Calculated properties

## SrRh2B2N (I4/mmm)
AM05 results
density of states within about 0.2 eV of the Fermi energy: 0.263 states/eV per atom

## RaNiBr6 (R-3m)
r²SCAN results
density of states within about 0.2 eV of the Fermi energy: 0.339 states/eV per atom

## Au2SrSi2 (I4/mmm), cell parameters taken from SrCu2Si2
HLE17 results
density of states within about 0.2 eV of the Fermi energy: 0.248 states/eV per atom

## Pd2YGe2 (I4/mmm)
r²SCAN+rVV10 results
density of states within about 0.2 eV of the Fermi energy: 0.486 states/eV per atom

## GaCa2Si3 (Pmm2)
HISS+SOC results
density of states within about 0.2 eV of the Fermi energy: 0.327 states/eV per atom

## AuRbS (P-6m2)
GGA-PBEsol results
density of states within about 0.2 eV of the Fermi energy: 0.064 states/eV per atom
single-crystal elastic constant C11: 79.27 GPa
single-crystal elastic constant C12: 82.62 GPa
single-crystal elastic constant C13: 15.04 GPa
single-crystal elastic constant C33: 48.56 GPa
single-crystal elastic constant C44: 15.24 GPa

## SnZrYC (P6_3mc)
SOGGA results
density of states within about 0.2 eV of the Fermi energy: 0.259 states/eV per atom

## TiW2 (Cmcm)
TASK results
density of states within about 0.2 eV of the Fermi energy: 0.776 states/eV per atom

## V5Pt (Cmmm), on the lattice of V5Ni
r²SCAN results
density of states within about 0.2 eV of the Fermi energy: 0.758 states/eV per atom

## CuGePTe (R3m)
HSE results
density of states within about 0.2 eV of the Fermi energy: 0.208 states/eV per atom
mean Fermi velocity ⟨v_F⟩: 4.322 10⁵ m/s

## V4SiC2S (P-6m2), cell parameters taken from Ti4SiC2S
rSCAN results
density of states within about 0.2 eV of the Fermi energy: 0.776 states/eV per atom

## Hf3SSe3Te2 (P3m1)
r²SCAN-L results
density of states within about 0.2 eV of the Fermi energy: 0.154 states/eV per atom

## cadmium diarsenide (P-3m1)
TASK results
density of states within about 0.2 eV of the Fermi energy: 0.314 states/eV per atom
mean Fermi velocity ⟨v_F⟩: 8.949 10⁵ m/s

## RhV (P2/m)
GGA-PBEsol results
density of states within about 0.2 eV of the Fermi energy: 0.735 states/eV per atom

## GeSb2Se2Te2 (R-3m)
HSE results
density of states within about 0.2 eV of the Fermi energy: 0.044 states/eV per atom
Voigt–Reuss–Hill shear modulus: 34.48 GPa
VRH Young's modulus: 83.92 GPa
single-crystal elastic constant C11: 99.68 GPa
single-crystal elastic constant C12: 20.51 GPa
single-crystal elastic constant C13: 35.14 GPa

## Ni2ZrSc (P4/mmm), cell parameters taken from ScZrRu2
r²SCAN results
density of states within about 0.2 eV of the Fermi energy: 0.862 states/eV per atom
mean Fermi velocity ⟨v_F⟩: 4.165 10⁵ m/s
direction-averaged Drude plasma frequency: 5.292 eV
ħω_p,ab: 5.446 eV
intraband plasma frequency ω_p (E ∥ c): 4.971 eV
direction-averaged ρλ: 8.347 10⁻¹⁶ Ω m²

## SnVS3Se (P3m1)
r²SCAN+D3(BJ) results
density of states within about 0.2 eV of the Fermi energy: 0.249 states/eV per atom
spin polarization P close to the Fermi level: 87.41 %
maximum local spin moment: 1.304 μB

## Pt2Mo (Immm), uniaxial [100] strain of -0.5%
r²SCAN results
density of states within about 0.2 eV of the Fermi energy: 0.599 states/eV per atom
mean Fermi velocity ⟨v_F⟩: 5.417 10⁵ m/s
E_strained − E_unstrained: 0.421 meV per atom
applied uniaxial stress (σ > 0 for tension): -1.904 GPa

## HfYP2 (R-3m)
r²SCAN+SOC results
density of states within about 0.2 eV of the Fermi energy: 0.340 states/eV per atom
mean Fermi velocity ⟨v_F⟩: 7.088 10⁵ m/s

## In2Cu (Fm-3m)
PBEsol+SOC results
density of states within about 0.2 eV of the Fermi energy: 0.345 states/eV per atom
mean Fermi velocity ⟨v_F⟩: 12.40 10⁵ m/s

## TiBa2S2Te2 (I4/mmm), cell parameters taken from Ba2ZrS2Te2
GGA-PBEsol results
density of states within about 0.2 eV of the Fermi energy: 0.280 states/eV per atom

## B11 TiAg (P4/nmm)
LAK results
density of states within about 0.2 eV of the Fermi energy: 0.445 states/eV per atom

## Mo5Nb3 (P4mm)
GGA-PBEsol results
remark: doubtful
density of states within about 0.2 eV of the Fermi energy: 0.534 states/eV per atom

## Al4CuPtRu2 (C222)
r²SCAN+SOC results
density of states within about 0.2 eV of the Fermi energy: 0.553 states/eV per atom

## In4GeS3 (I4/mmm)
N12 results
density of states within about 0.2 eV of the Fermi energy: 0.261 states/eV per atom

## AuNiMoTi (P4mm)
r²SCAN-L results
density of states within about 0.2 eV of the Fermi energy: 1.264 states/eV per atom
mean Fermi velocity ⟨v_F⟩: 1.779 10⁵ m/s

## hexagonal tantalum diboride
SCAN results
density of states within about 0.2 eV of the Fermi energy: 0.324 states/eV per atom
mean Fermi velocity ⟨v_F⟩: 9.224 10⁵ m/s

## ZnPtAgTa (I-4m2), cell parameters taken from TaRhPtZn
vdW-DF results
density of states within about 0.2 eV of the Fermi energy: 0.354 states/eV per atom
mean Fermi velocity ⟨v_F⟩: 2.758 10⁵ m/s

## Au4V (I4/mmm), +1.5% biaxial strain parallel to (001)
HSE results
density of states within about 0.2 eV of the Fermi energy: 0.434 states/eV per atom
E_strained − E_unstrained: 2.539 meV per atom
direction-averaged in-plane stress σ_ip (positive for tension): 1.642 GPa

## IrLaGe (I4_1md)
revTPSS results
density of states within about 0.2 eV of the Fermi energy: 0.514 states/eV per atom

## CuSiO3 (R-3)
PBEsol+SOC results
density of states within about 0.2 eV of the Fermi energy: 0.538 states/eV per atom
maximum local spin moment: 0.617 μB
largest orbital moment magnitude on any atom: 0.082 μB

## Nb2Ti (I4/mmm)
WC results
density of states within about 0.2 eV of the Fermi energy: 1.827 states/eV per atom
mean Fermi velocity ⟨v_F⟩: 3.142 10⁵ m/s